DFT results

Task: estimate the PET-OMat-S (machine-learned potential) result for ordered Mg0.25Cd0.75TiBi in Amm2.
Answer: Voigt–Reuss–Hill shear modulus 24.64 GPa, VRH-averaged elastic modulus E 64.93 GPa, Poisson's ratio ν_H in the Hill approximation 0.318, aggregate compressional wave velocity V_P 3.359 km s⁻¹, aggregate shear-wave velocity V_S 1.736 km s⁻¹ and Debye temperature derived from elastic moduli 202.0 K

Q: What does optB88-vdW give for La3Co7Pd2 in R-3m (remark: doubtful: it includes the strain energy of another functional's geometry)?
A: The E_f is -0.1 eV atom⁻¹.

Q: What does rev-vdW-DF2 give for HfNiC2 in P4/nmm?
A: The average volume per atom is 10 Å³ per atom.

Q: What does rev-vdW-DF2 give for BiAs7O12 in P1?
A: The cell length a is 5.469 Å, the lattice constant b is 6.867 Å, the c-axis lattice parameter is 8.061 Å, the ρ is 5.077 g/cm^3 and the average nearest-neighbor distance is 1.840 Å.

Task: estimate the DFT-PBEsol result for TiCuAl2 in P4/mmm.
Answer: density of electronic states g(E) within roughly 0.2 eV on either side of the Fermi level 0.532 states/eV per atom, average Fermi velocity 4.185 10⁵ m/s, Voigt–Reuss–Hill shear modulus 72.83 GPa, VRH-averaged elastic modulus E 183.2 GPa, C11 204.1 GPa and C12 76.52 GPa

Task: estimate the MN15-L result for CoIrAg14 in Cmmm.
Answer: theoretical energy band gap 0.0 eV

Q: What does TM give for FeSc2Si2 in Immm (remark: doubtful: it includes the strain energy of another functional's geometry)?
A: The E_f is -0.8 eV atom⁻¹.

In the lab, unstrained AgSbS2 (miargyrite, C2/c) shows a density of 5.36 g/cm³.
Task: estimate the DFT-HSE06 result for AgSbS2 in Pnma (+0.5% biaxial strain in the (010) plane).
Answer: cell length a 6.325 Å, lattice constant b 3.870 Å, c-axis lattice parameter 15.76 Å, ρ 5.058 g/cm^3, average nearest-neighbor distance 2.492 Å and smallest first-neighbour distance of silver 2.563 Å

Task: estimate the MACE-MPA-0 (machine-learned potential) result for LaTlTe2 in R-3m.
Answer: C44 15.77 GPa, Poisson's ratio ν_H in the Hill approximation 0.276, aggregate compressional wave velocity V_P 2.792 km s⁻¹, aggregate shear-wave velocity V_S 1.552 km s⁻¹ and Debye temperature derived from elastic moduli 151.9 K

Q: What does DFT-r2SCAN give for ordered In2Si1.5Ge0.5O7 in R-3m?
A: The average volume per atom is 10 Å³ per atom.

Task: estimate the PET-OMAD-S (machine-learned potential) result for GaAl6Sb4As3 in R3m (-1.5% biaxial strain in the (0001) plane).
Answer: strain energy 4.325 meV/atom and direction-averaged in-plane stress σ_ip (positive for tension) -1.801 GPa

Task: estimate the SevenNet-0 (machine-learned potential) result for AuAg2Sn3 in P63/mmc.
Answer: average volume per atom 24 Å³ per atom

Task: estimate the DFT-r2SCAN result for LaCuGa3 in I4mm (+1% uniaxial strain along [110]).
Answer: density of electronic states g(E) within roughly 0.2 eV on either side of the Fermi level 0.311 states/eV per atom, strain energy 0.646 meV/atom and σ_uniaxial (tensile > 0) 1.146 GPa

Q: What does DFT-r2SCAN give for BaLuP2O8 in P-3m1?
A: The average volume per atom is 16 Å³ per atom.

Task: estimate the PET-MAD-S 1.6 (machine-learned potential) result for Rh3Zn in Imm2 ((100) plane strained biaxially by +0.75%).
Answer: strain energy 1.907 meV/atom and direction-averaged in-plane stress σ_ip (positive for tension) 2.947 GPa

Q: What does MACE-MPA-0 (machine-learned potential) give for AuInO2 in R-3m?
A: The lowest ω_opt(Γ) (< 0 if imaginary) is 84.86 cm-1.